Formula, Symmetry, System, Theory, Result
monoclinic AgMg₂InS₄, Cm, -, r2SCAN+rVV10, atomic volume 23.3 Å^3/atom
orthorhombic Ti₃Sn₂O₁₀, Cmm2, -, r2SCAN+rVV10, formation energy per atom -2.78 eV/atom
Sc3Te2Se2, C2/m, -, "the Boltzmann equation for a metal (on r2SCAN's electron-phonon coupling, with PBEsol's spin-orbit correction)", "conduction-electron mean free path at 300 K calculated with r2SCAN plus any correction for spin-orbit interaction 8.0 nm; intrinsic (phonon-limited) resistivity ρ_e-ph at T = 300 K (r²SCAN plus SOC correction, if any) 39.72 micro-ohm cm; r2SCAN resistivity of a square wire of width 8 nm at 300 K, including any spin-orbit correction 52.9 micro-ohm cm; τ_Drude (300 K, r2SCAN, SOC-corrected where applicable) 15.0 fs; ratio of the largest to the smallest principal resistivity 1.80; phonon contribution to the resistivity at T = 300 K along the best-conducting axis 30.85 micro-ohm cm"
cubic BaCu₃Se₃ (211) surface, Pm3̄n, -, r²SCAN, γ_surf 0.37 J/m^2
tetragonal Ta₄Nb₄Ru, I4/mmm, -, r2SCAN+rVV10, magnetic moment per atom 0.00 μB/atom
SrMg5Sn2, Immm, -, r²SCAN, bulk resistivity at room temperature 53.8 micro-ohm cm
orthorhombic Mg₃ZnSe₄, Pmn2₁, -, r²SCAN, density 3.72 g/cm3; formation energy ΔE_cp relative to the most competing phases 10 meV per atom; cohesive energy E_c 3.40 eV/atom
monoclinic Sc₅SiSe₅, Cm, spin-orbit: if heavy, r²SCAN, "r2SCAN resistivity of a square wire of width 8 nm at 300 K, including any spin-orbit correction 70.1 micro-ohm cm"